[PBEsol on HSE06 geometries] 4H-carborundum, F–P defect pair (F_i–P_Si), 4H polytype, charge +1, spin 1/2, on the quasi-cubic site of Si, about C1 symmetry (remark: this charge is never the stable one): total spin population on the C atoms = 0.80 electrons, total spin population on the F atoms = 0.09 electrons, total spin population on the P atoms = 0.01 electrons, total spin population on the Si atoms = 0.10 electrons